{"formula": "a-SiO₂ with an OH site density of 4.1 sites/nm²", "case": "reaction O-H* + HfCl4 → O-HfCl3* + HCl at a full inhibitor layer of pivalic acid (bound by tBuCOOH + OH* → C5H9O2* + H2O; 2.8 per nm²), less one molecule per cell,, 1.45 nm² cell", "xc": "optB88-vdW//r2SCAN+rVV10", "remark": "not checked against measurements; one patch of a glass that a learned potential made; the slab has a lower form", "apparent barrier (transition state vs. separated reactants) [eV]": -0.66, "activation energy from the adsorbed state [eV]": 0.58, "change in transition-state energy due to the inhibitor (inhibited − uninhibited, most favorable site on each) [eV]": 0.03, "reaction energy before product desorption, relative to the separated reactants [eV]": -1.03, "overall energy change of reaction from isolated reactants to isolated products [eV]": -0.56}
{"formula": "a-Al₂O₃ with an OH site density of 7.2 sites/nm²", "case": "reaction O-H* + MoO2Cl2 → O-MoO2Cl* + HCl at a full inhibitor layer of (dimethylamino)trimethylsilane (bound by SiMe3(NMe2) + H* → SiC3H9* + C2H7N; 2.7 per nm²), less one molecule per cell,, 1.11 nm² cell", "xc": "optB88-vdW//r2SCAN+rVV10", "remark": "not checked against measurements; one patch of a glass that a learned potential made; the slab has a lower form", "apparent barrier (transition state vs. separated reactants) [eV]": -0.80, "activation energy from the adsorbed state [eV]": 0.68, "reaction energy before product desorption, relative to the separated reactants [eV]": -1.22, "overall energy change of reaction from isolated reactants to isolated products [eV]": -0.87}
{"formula": "a-HfO₂ with an OH site density of 6.7 sites/nm²", "case": "reaction O-H* + MoO2Cl2 → O-MoO2Cl* + HCl at a full inhibitor layer of butylphosphonic acid (bound by BuPO3H2 + OH* → PC4H10O3* + H2O; 3.3 per nm²), less one molecule per cell,, 1.19 nm² cell", "xc": "rev-vdW-DF2//r2SCAN+rVV10", "remark": "not checked against measurements; one patch of a glass that a learned potential made", "apparent barrier (transition state vs. separated reactants) [eV]": -0.01, "activation energy from the adsorbed state [eV]": 0.82, "change in transition-state energy due to the inhibitor (inhibited − uninhibited, most favorable site on each) [eV]": 0.80, "reaction energy before product desorption, relative to the separated reactants [eV]": -0.30, "overall energy change of reaction from isolated reactants to isolated products [eV]": -0.29}
{"formula": "clean Cu(111) surface", "case": "reaction C2H3O2* + NH3 → AcOH + NH2* at a full inhibitor layer of acetic acid (bound by AcOH → C2H3O2* + ½ H2; 6.7 per nm²), 1.48 nm² cell", "xc": "optB88-vdW//r2SCAN+rVV10", "remark": "r2SCAN+rVV10 missed its lab check on layers' densities and losses; other bonds change too", "apparent barrier (transition state vs. separated reactants) [eV]": 0.39, "reaction energy before product desorption, relative to the separated reactants [eV]": 0.39, "overall energy change of reaction from isolated reactants to isolated products [eV]": 0.94, "product desorption energy [eV]": 0.56}